First-principles data

- Ta (Im-3m), (001) surface, 8.2 Å film: EAM (force field) surface formation energy 2.28 J m⁻²; vs measured: Ta (Im-3m): mean surface energy 2.5 J/m² (solid-vapor, at the melting point)
- Re2Al (I4/mmm, #139): LAK DOS near EF (about ±0.4 eV) 0.421 states/eV per atom